Calculated properties

Q: What does r²SCAN give for hexagonal WO3 [P6/mmm]?
A: The modulus of volume elasticity is 193 GPa.
Measurements on WO3 (P21/c) find a bulk modulus of 27 GPa.

Q: What does r²SCAN give for hcp Fe [P63/mmc]?
A: The modulus of volume elasticity is 147 GPa.
When it is measured, the bulk modulus is 163 GPa (hcp, 298 K, Vinet EoS fit, extrapolated to zero pressure, high-pressure X-ray diffraction).

Task: estimate the r²SCAN result for DyCo6Ge6 [P6/mmm].
Answer: modulus of volume elasticity 144 GPa

Task: estimate the r2SCAN+rVV10 result for Ag3AsSe4 [I-42m].
Answer: modulus of volume elasticity 55 GPa

Q: What does r2SCAN+U give for tetragonal spinel CuMn2O4?
A: The modulus of volume elasticity is 161 GPa.
In experiments on CuMn2O4 (Fd-3m), the bulk modulus is 198 GPa.

Task: estimate the r²SCAN result for As1 Cu3 O4 [I-42m].
Answer: modulus of volume elasticity 116 GPa

Q: What does r²SCAN give for BiPdTeO6 [P-31c] (remark: In frozen waves, with the same functional and other k-points, the mode nearest to the one at 182 cm⁻¹ lies at 170, so that frequency is doubtful; In frozen waves, with the same functional and other k-points, the mode nearest to the one at 382 cm⁻¹ lies at 358, so that frequency is doubtful)?
A: The modulus of volume elasticity is 137 GPa.

Q: What does r²SCAN give for Ga2 Nd3 Ni6 [Im-3m]?
A: The modulus of volume elasticity is 97 GPa.